Simulation summary

Crystal, Symmetry, Case, Functional, Remark, Result
NbTi2CN2, P3m1, "neutral titanium vacancy defect (Vac_Ti) (next to 6 N), 24-atom cell, from the pure elements", PBE, doubtful: it includes the strain energy of another functional's geometry, E_f 3.5 eV
TaNb2HfC3, R3m, "(11-20) surface, 7.9 Å film", PBE, -, mean distance to the closest neighbouring atom 2.129 angstrom; separation of the film's two opposite outermost atomic planes 6.690 angstrom; shortest interatomic contact 2.058 angstrom